First-principles data

With PBEsol, we obtain for Ni₂Pt₃MnFe₂ (space group Pmmm) a magnetic moment of 1.47 μB per atom.